{"formula": "HfTi₅C₄", "sg": "P3m1", "case": "at 16 gigapascals", "xc": "rev-vdW-DF2", "density of states within about 0.2 eV of the Fermi energy [states/eV per atom]": 0.331}